Computed values

We ran r2SCAN on Cd1 O3 Zn2 (Pm) and found that its lattice constant a is 5.787 Å, its b is 3.315 Å, its unit cell dimension c is 8.215 Å and its lattice parameter β (conventional cell) is 90.33 deg. When Pt substituting for Pd (next to 4 Ag, 2 Nb and 6 Pd) in NbPd5Ag2 (I4/mmm) (1 in 20) is calculated with r2SCAN, the lattice constant a is 4.001 Å, the unit cell dimension c is 15.69 Å, the ⟨d_NN⟩ (dopant site, 12-fold coordination) is 2.814 Å and the change in average atomic volume is 0.100 %. When Mg1 Se4 Zn3 (P-43m) is calculated with r2SCAN, the lattice constant a is 5.736 Å. When S substituting for O (site 3 of 3) in La2CrO6 (C2/c) (1 in 24) is calculated with HSE06, the lattice constant a is 14.68 Å, the b is 4.415 Å, the unit cell dimension c is 8.746 Å, the ⟨d_NN⟩ (dopant site, 5-fold coordination) is 2.810 Å and the change in average atomic volume is 4.861 %. We ran r2SCAN on Zn substituting for Al (next to 3 Ag and 9 Al) in AgCuAl2 (P3m1) (1 in 18) and found that its lattice constant a is 2.848 Å, its unit cell dimension c is 8.567 Å, its ⟨d_NN⟩ (dopant site, 12-fold coordination) is 2.806 Å and its change in average atomic volume is -0.289 %. When Co1 W1 (P6_3/mmc) is calculated with r2SCAN, the lattice constant a is 4.797 Å, the unit cell dimension c is 7.740 Å, the crystallographic density D_x is 15.68 g/cm3, the average distance from each atom to its closest neighbor is 2.444 Å and the closest atom–atom distance is 2.285 Å. We ran r2SCAN on Br4 Cs2 F2 Ir1 (C2/m) and found that its lattice constant a is 12.82 Å, its b is 7.463 Å and its unit cell dimension c is 7.512 Å. We ran r2SCAN on B1 Ni1 (Pnma) and found that its lattice constant a is 5.456 Å, its b is 2.957 Å, its unit cell dimension c is 3.929 Å, its crystallographic density D_x is 7.283 g/cm3, its average distance from each atom to its closest neighbor is 1.946 Å and its closest atom–atom distance is 1.777 Å. When B1 Ni1 (CrB type, Cmcm) is measured, the density is 7.13 g/cm³. We ran r2SCAN on a Mg_Ag center (site 4 of 6) in Ag3 Au1 In2 (P3m1) (1 in every 24 substituted) and found that its lattice constant a is 3.053 Å, its unit cell dimension c is 29.36 Å, its ⟨d_NN⟩ (dopant site, 12-fold coordination) is 3.024 Å and its change in average atomic volume is 0.218 %. When Ni1 Pd1 Rh1 Zr1 (Pmmm) is calculated with PBEsol, the lattice constant a is 3.818 Å, the b is 3.820 Å and the unit cell dimension c is 3.957 Å. When a Sn_Al center in Al1 Mg3 Zn8 (R3m) (1 in every 4 substituted) is calculated with r2SCAN, the lattice constant a is 5.145 Å, the unit cell dimension c is 25.23 Å, the ⟨d_NN⟩ (dopant site, 16-fold coordination) is 3.101 Å and the change in average atomic volume is 1.466 %. We ran r2SCAN on a P_Ge center (site 3 of 6) in Ge3 Si1 Sn2 (P1) (1 in every 12 substituted) and found that its lattice constant a is 4.204 Å, its b is 7.288 Å, its unit cell dimension c is 11.05 Å, its ⟨d_NN⟩ (dopant site, 4-fold coordination) is 2.503 Å and its change in average atomic volume is 0.056 %. When a Re_Zn center in LN-type ZnTiO3 (1 in every 8 substituted) is calculated with r2SCAN, the lattice constant a is 5.083 Å, the unit cell dimension c is 13.86 Å, the ⟨d_NN⟩ (dopant site, 6-fold coordination) is 2.082 Å and the change in average atomic volume is 0.398 %. When a Lu_U center in Ru1 Si1 U1 (Pnma) (1 in every 8 substituted) is calculated with PBEsol (remark: doubtful: the cells may be in different spin or electronic states, so their differences needn't come from the stated change), the lattice constant a is 7.275 Å, the b is 4.065 Å, the unit cell dimension c is 6.679 Å, the ⟨d_NN⟩ (dopant site, 13-fold coordination) is 3.011 Å and the change in average atomic volume is 1.577 %. When Cr1 La1 O8 P2 (P-3) is calculated with r2SCAN, the lattice constant a is 4.887 Å and the unit cell dimension c is 6.905 Å. When a (101) thin film of Au2 Ca2 La1 (roughly 8 angstroms thick, using the ordered phase's crystallographic axes) is calculated with PBEsol, the lattice constant a is 7.872 Å, the b is 8.987 Å, the average distance from each atom to its closest neighbor is 2.912 Å and the thickness excluding van der Waals radii is 6.718 Å. When Au5 Ca6 Pd1 (C2/m) is calculated with r2SCAN, the lattice constant a is 5.075 Å, the b is 15.22 Å and the unit cell dimension c is 7.187 Å. We ran r2SCAN on Mn1 Ni8 Pt3 (P2/m) and found that its lattice constant a is 5.154 Å, its b is 3.646 Å and its unit cell dimension c is 8.161 Å. When a Ge_As center in Al3 As2 Ga1 P2 (Amm2) (1 in every 8 substituted) is calculated with r2SCAN, the lattice constant a is 3.912 Å, the b is 7.884 Å, the unit cell dimension c is 11.24 Å, the ⟨d_NN⟩ (dopant site, 4-fold coordination) is 2.451 Å and the change in average atomic volume is 0.289 %. We ran r2SCAN on a Mo_Nb center in C1 N3 Nb2 Ta6 (P2/m) (1 in every 4 substituted) and found that its lattice constant a is 5.366 Å, its b is 3.100 Å, its unit cell dimension c is 9.707 Å, its ⟨d_NN⟩ (dopant site, 3-fold coordination) is 2.170 Å and its change in average atomic volume is -0.697 %. When a Mg_Cd center in As1 Cd1 Sb1 Sn1 (Cc) (1 in every 8 substituted) is calculated with r2SCAN, the lattice constant a is 8.996 Å, the b is 9.004 Å, the unit cell dimension c is 7.626 Å, the ⟨d_NN⟩ (dopant site, 4-fold coordination) is 2.725 Å and the change in average atomic volume is -0.201 %. When Mn3Pd4In (I4/mmm) is calculated with PBEsol, the lattice constant a is 4.011 Å and the unit cell dimension c is 14.67 Å. We ran r2SCAN on ScNiAl5 (P4/mmm) and found that its lattice constant a is 4.115 Å, its unit cell dimension c is 6.630 Å, its crystallographic density D_x is 3.529 g/cm3, its average distance from each atom to its closest neighbor is 2.564 Å and its average distance between Sc and its 12 nearest neighbours is 2.882 Å. When As substituting for Ge in TiMoSiGe (Pmm2) (1 in 8) is calculated with r2SCAN, the lattice constant a is 3.040 Å, the b is 7.707 Å, the unit cell dimension c is 5.277 Å, the ⟨d_NN⟩ (dopant site, 12-fold coordination) is 2.843 Å and the change in average atomic volume is 0.420 %. We ran r2SCAN on WNi4 (I4/m) and found that its lattice constant a is 5.689 Å, its unit cell dimension c is 3.517 Å, its crystallographic density D_x is 12.21 g/cm3, its average distance from each atom to its closest neighbor is 2.510 Å and its average distance between Ni and its 12 nearest neighbours is 2.524 Å. Experiment gives WNi4 (I4/m) a = 5.73 Å (tI10). When a Ga_Ni center in Ni1 O6 Os1 Tl2 (Fm-3m) (1 in every 4 substituted) is calculated with r2SCAN (remark: not the ground state), the lattice constant a is 7.906 Å, the ⟨d_NN⟩ (dopant site, 6-fold coordination) is 2.033 Å and the change in average atomic volume is -0.727 %. We ran HSE06 on a Cs_Ba center in Ba3 O9 W2 (R-3c) (1 in every 6 substituted) and found that its lattice constant a is 10.35 Å, its unit cell dimension c is 14.68 Å, its ⟨d_NN⟩ (dopant site, 12-fold coordination) is 3.180 Å and its change in average atomic volume is 7.739 %. When Co3 Ir1 Mo1 Ni3 (P-4m2) is calculated with PBEsol, the lattice constant a is 3.563 Å and the unit cell dimension c is 7.138 Å. We ran r2SCAN on a Rb_Ba center (site 3 of 3) in gamma-Ba4Ta2O9 (P6_3/m) (1 in every 8 substituted) and found that its lattice constant a is 6.131 Å, its unit cell dimension c is 16.52 Å, its ⟨d_NN⟩ (dopant site, 6-fold coordination) is 3.034 Å and its change in average atomic volume is 1.108 %. We ran r2SCAN on In3 S8 Ti1 Y3 (R-3m) and found that its lattice constant a is 7.748 Å and its unit cell dimension c is 22.23 Å. When W substituting for Si in In2Si2O7 (C2/m) (16.7% W) is calculated with r2SCAN, the lattice constant a is 6.620 Å, the b is 8.719 Å, the unit cell dimension c is 4.853 Å, the ⟨d_NN⟩ (dopant site, 4-fold coordination) is 1.882 Å and the change in average atomic volume is 3.735 %. When Ba2 S3 Sr1 (P-3m1) is calculated with r2SCAN, the lattice constant a is 4.449 Å and the unit cell dimension c is 10.93 Å.